Within DD-RSH-CAM with spin-orbit coupling, SnGeS3 (P21/c) is found to have a calculated lowest direct band-to-band transition energy minus band gap in DD-RSH-CAM of 0.13 eV.

calcite-type gallium borate was studied in DD-RSH-CAM with spin-orbit coupling, where its calculated lowest direct band-to-band transition energy minus band gap in DD-RSH-CAM equals 0.00 eV.

Within DD-RSH-CAM with spin-orbit coupling, YScSe3 (Pnma) is found to have a calculated lowest direct band-to-band transition energy minus band gap in DD-RSH-CAM of 0.27 eV.

WO3 (tungsten trioxide) (P2_1/c) was studied in DD-RSH-CAM with spin-orbit coupling, where its calculated lowest direct band-to-band transition energy minus band gap in DD-RSH-CAM equals 0.00 eV.

Ga2TeSe (P-6m2) was studied in DD-RSH-CAM with spin-orbit coupling, where its calculated lowest direct band-to-band transition energy minus band gap in DD-RSH-CAM equals 0.00 eV.

Within DD-RSH-CAM, Sc4C3 (I-43d) is found to have a calculated lowest direct band-to-band transition energy minus band gap in DD-RSH-CAM of 0.00 eV.

Within DD-RSH-CAM with spin-orbit coupling, Ga2SbSe4 (P4/nnc) is found to have a calculated lowest direct band-to-band transition energy minus band gap in DD-RSH-CAM of 0.12 eV.

BaCdOTe (P6_3mc) was studied in DD-RSH-CAM with spin-orbit coupling, where its calculated lowest direct band-to-band transition energy minus band gap in DD-RSH-CAM equals 0.00 eV.

MgHfO3 (magnesium hafnate) (R3c) was studied in DD-RSH-CAM with spin-orbit coupling, where its calculated lowest direct band-to-band transition energy minus band gap in DD-RSH-CAM equals 0.00 eV.

CaYAlSiO6 (Pc) was studied in DD-RSH-CAM with spin-orbit coupling, where its calculated lowest direct band-to-band transition energy minus band gap in DD-RSH-CAM equals 0.02 eV.

TlSe-type thallium indium diselenide was studied in DD-RSH-CAM with spin-orbit coupling, where its calculated lowest direct band-to-band transition energy minus band gap in DD-RSH-CAM equals 0.00 eV.

Cs2Te3 (Cmc21) was studied in DD-RSH-CAM with spin-orbit coupling, where its calculated lowest direct band-to-band transition energy minus band gap in DD-RSH-CAM equals 0.00 eV.

Within DD-RSH-CAM, Mg5(PO4)3F (P6_3/m) is found to have a calculated lowest direct band-to-band transition energy minus band gap in DD-RSH-CAM of 0.10 eV.

Cu2CdSiSeS3 (Cm) was studied in DD-RSH-CAM with spin-orbit coupling, where its calculated lowest direct band-to-band transition energy minus band gap in DD-RSH-CAM equals 0.00 eV.

Within DD-RSH-CAM with spin-orbit coupling, Ag2HgSiSe4 (I-42m) is found to have a calculated lowest direct band-to-band transition energy minus band gap in DD-RSH-CAM of 0.03 eV.

Within DD-RSH-CAM with spin-orbit coupling, Sc2SeO6 (P212121) is found to have a calculated lowest direct band-to-band transition energy minus band gap in DD-RSH-CAM of 0.00 eV.

Within DD-RSH-CAM with spin-orbit coupling, CdAl4As4S (P1) is found to have a calculated lowest direct band-to-band transition energy minus band gap in DD-RSH-CAM of 0.13 eV.

BN (boron nitride) (Fmm2) was studied in DD-RSH-CAM, where its calculated lowest direct band-to-band transition energy minus band gap in DD-RSH-CAM equals 1.39 eV.

Within DD-RSH-CAM with spin-orbit coupling, chalcopyrite silver aluminum telluride is found to have a calculated lowest direct band-to-band transition energy minus band gap in DD-RSH-CAM of 0.00 eV.

Within DD-RSH-CAM, α-magnesium sulfate is found to have a calculated lowest direct band-to-band transition energy minus band gap in DD-RSH-CAM of 0.10 eV.

Within DD-RSH-CAM with spin-orbit coupling, RbC3O3 (rubidium rhodizonate) (C2/m) is found to have a calculated lowest direct band-to-band transition energy minus band gap in DD-RSH-CAM of 0.00 eV.

Cu2ZnSiTe3S (P1) was studied in DD-RSH-CAM with spin-orbit coupling, where its calculated lowest direct band-to-band transition energy minus band gap in DD-RSH-CAM equals 0.21 eV.

Within DD-RSH-CAM with spin-orbit coupling, ordered AgIn0.5Ga0.5Te2 (I-4) is found to have a calculated lowest direct band-to-band transition energy minus band gap in DD-RSH-CAM of 0.00 eV.

thorite (thorium silicate) was studied in DD-RSH-CAM with spin-orbit coupling, where its calculated lowest direct band-to-band transition energy minus band gap in DD-RSH-CAM equals 0.12 eV.